1. LaRh2Zn5 (0 1 0) surface (space group Immm), 7.5 Å film: PET-MAD-S 1.6 (machine-learned potential) surface energy 1.12 J/m²